Computed values

When B on Si's site next to Mg on Si's site in α-quartz SiO2 (P3221) (in its lowest form at each charge) is calculated with HSE06 (remark: energies and stresses disagree on it; not checked against measurements), the pressure coefficient of the (-1/-2) transition level relative to the valence band maximum is -76 meV/GPa and the pressure coefficient of the depth of the (-1/-2) charge transition level below the conduction band edge is 181 meV/GPa. When the Ge–Al complex (Ge<sub>La</sub>–Al<sub>La</sub>) in hexagonal lanthana (#164) (in its lowest form at each charge) is calculated with HSE06 (remark: depends on the cell's size; an unsure charge correction; its two charges lie on unlike sites or axes; not checked against measurements), the pressure coefficient of the (-1/-3) transition level relative to the valence band maximum is 60 meV/GPa and the pressure coefficient of the depth of the (-1/-3) charge transition level below the conduction band edge is -55 meV/GPa.